{"formula": "Hf-O bond breaking by H2PO4⁻(aq) in HfO2 modeled as a Hf(OH)3-OHf(OH)3 cluster", "case": "with 3 extra explicit water molecules and 1 M etchant, route where the new group first attaches to the metal", "xc": "ωB97M-V/C-PCM//B3LYP-D4", "remark": "this method missed its lab check; includes the metal's uptake of water; the metal may hold too few waters; forms with a further bridge, which can be much lower, were left out", "Gibbs free energy of association of the separated reactants into the reactant complex at 25 °C [kJ/mol]": -141.9, "free energy of the Hf–O bond-forming transition state TS1 relative to the isolated reactants at 25 °C [kJ/mol]": -124.0, "Gibbs free energy of the intermediate (bond intact, new non-water ligand on the metal) relative to the separated reactants at 25 °C [kJ/mol]": -200.9, "ΔG(TS2, Hf–O cleavage + H transfer) vs. separated reactants at 25 °C [kJ/mol]": -141.8, "ΔG of the product complex vs. separated reactants (25 °C) [kJ/mol]": -164.9}